First-principles data

Crystal & System & Theory & Remark & Hirshfeld charge of the Sb atom (in the sixth atomic layer) [e] & Hirshfeld charge of the Sb atom (in the ninth atomic layer) [e] \\
\hline
H-covered Si(001)-2×1, strained by −3.0% in its plane & neutral Sb atom on Si's site, 2.22 nm² cell & r2SCAN+rVV10 & a state is metallic, and so sensitive to the k-mesh & 0.15 & 0.15 \\